MoAl$_{2}$O$_{6}$ (space group #162) / HSE06 / theoretical minimum vertical gap between the valence and conduction bands 3.37 eV
SnLa$_{2}$O$_{4}$ (space group #139) / r²SCAN+rVV10 / net spin moment 0.00 μB per atom